Calculated properties

With HSE, we obtain for Ga<sub>3</sub>AsSe<sub>3</sub> [#7] a theoretical band gap of 1.8 eV. As measured, Ga2.25As0.75Se2.25 (alloy, sphalerite, F-43m) has a band gap of 1.7 eV (conductivity and Hall vs temperature).
Calculations on Cs<sub>15</sub>KLi<sub>16</sub>Co<sub>7</sub>O<sub>32</sub>C [#1] with r2SCAN+U yield a K<sub>0</sub> of 42 GPa.
Calculations on Ce<sub>5</sub>Si<sub>4</sub> [#191] with r²SCAN yield a calculated density of 6.08 g/cm^3, an energy above the lowest-energy combination of other phases of 29 meV per atom, a cohesive energy of the solid of 4.96 eV per atom and a total density of states (TDOS) at E<sub>F</sub> of 1.33 per eV per atom. In experiments on Ce5Si4 (P41212), the density is 5.707 g/cm³ (X-ray).
Calculations on C40 vanadium disilicide [#181] with GGA-PBEsol yield a magnetization M of 0.0 Bohr magnetons per atom.
Calculations on ZnHf<sub>4</sub>N<sub>2</sub> [#63] with r²SCAN yield a calculated density of 12.88 g/cm^3, an energy above the lowest-energy combination of other phases of 10 meV per atom, a cohesive energy of the solid of 6.45 eV per atom and a total density of states (TDOS) at E<sub>F</sub> of 0.26 per eV per atom.
Calculations on H<sub>i</sub> in BeHg<sub>3</sub>Te<sub>4</sub> [#215] with r2SCAN+rVV10, against HSE06's band edges yield a depth of the donor charge transition level from the CBM of 0.16 eV, an energy of the defect's acceptor level (E<sub>VBM</sub> = 0) of 0.77 eV, a deepest defect level measured from the nearest band edge of 0.16 eV and a defect formation energy of interstitial hydrogen in the +1 charge state for E<sub>F</sub> at the top of the valence band of 1.09 eV.
Calculations on GdAg18Rh5F36 [P-1] with r²SCAN yield a ΔE<sub>f</sub> of -1.6 eV per atom.
Calculations on Al<sub>4</sub>La<sub>2</sub>O<sub>9</sub> (111) [#55] with r²SCAN yield a surface energy per unit area of 1.1 J/m².